Calculated properties

crystal & space group & system & method & mean nearest-neighbor separation [angstrom] & slab thickness d between the centres of the outermost atoms [angstrom] & minimum nearest-neighbour distance [angstrom] \\
\hline
Al2 As1 Ga1 Sb2 & Imm2 & (100) facet, slab thickness = 4.2 Å & DFT-PBEsol & 2.490 & 2.843 & 2.413 \\
Mo2 Ti1 & Fmmm & (010) facet, slab thickness = 9.1 Å & DFT-PBE & 2.687 & 6.869 & 2.639 \\